DFT results

## BaSi$_{4}$O$_{9}$ (space group P321, no. 150), P-for-Si substitution, Wyckoff position 6g (0.15, 0.66, 0.41)
HSE06 results
transition level (1+/1-) above E$_{v}$: 5.00 eV
transition level (1+/1-) below E$_{c}$: 1.45 eV